First-principles data

formula, space group, case, theory, remark, three-axis-averaged transverse orbital Δρ/ρ(0) at Bℓ = 100 T nm (ℓ the mean free path) [%], three-axis-averaged transverse orbital Δρ/ρ(0) at Bℓ = 1000 T nm (ℓ the mean free path) [%], orbital LMR at B × MFP = 100 T nm (mean of three axes) [%], orbital LMR at B × MFP = 1000 T nm (mean of three axes) [%]
Ta6Ga5, No. 194, r2SCAN-relaxed structure, r2SCAN+SOC + Boltzmann transport with a constant mean free path, not checked against measurements, 2.1, 57, 0.86, 16
MgCu2-type BaPt2, -, r2SCAN-relaxed structure, LAK + Boltzmann transport with a constant mean free path, not checked against measurements, 1.9, 94, 0.79, 24
TlMo6Se8, No. 148, r2SCAN-relaxed structure, r2SCAN + Boltzmann transport with a constant mean free path, not checked against measurements, 1.7, 46, 0.76, 18
CaNiIn4, No. 63, "relaxed using the r2SCAN functional, a the shortest axis and b the longest", r2SCAN + Boltzmann transport with a constant mean free path, not checked against measurements, 3.1, 65, 1.2, 17